Calculations on O-deficient site (V_O) with added N close to the a-Al2O3/a-InGa3Zn2O8 interface (5.2 Å deep in a-Al2O3, measured from interface 1) with TASK (remark: one site in one model; a metastable level in HSE06; includes a wider rearrangement of the stack; the same calculation in HSE06 missed its lab check) yield a +3/+2 trap level above the valence band edge of amorphous InGa3Zn2O8 of 0.98 eV and a +2/+1 trap level above the valence band edge of amorphous InGa3Zn2O8 of 0.68 eV.